At the r²SCAN level, Ti6CN5 (C2/m) shows an avg. Bader vol. (Ti) of 7.7 Å3, an avg. Bader vol. (C) of 11.9 Å3 and an avg. Bader vol. (N) of 11.4 Å3.

At the r²SCAN level, Pd5Cu5B2 (F-43m) shows an avg. Bader vol. (Pd) of 15.0 Å3, an avg. Bader vol. (Cu) of 11.4 Å3 and an avg. Bader vol. (B) of 6.9 Å3.